Computed values

Crystal & Case & Method & Remark & ¹⁷O quadrupolar coupling constant C_Q [MHz] \\
\hline
amorphous InGaZnO4 of low density (4.75 g/cm³) & O atom (bonded to 1 Ga and 2 Zn; 3.61 Å from the defect) at interstitial H (charge -1; as a hydroxyl; nearest metals Zn at 2.5 Å, In at 2.6 Å, Zn at 2.6 Å, In at 3.0 Å and Zn at 3.0 Å) & LAK on r2SCAN geometries & such values missed their lab check; a learned potential made the glass; it may ionize in a larger cell; metals trap two of the electrons, and in HSE06 such forms are almost never as stable as charge +1 & 4.24 \\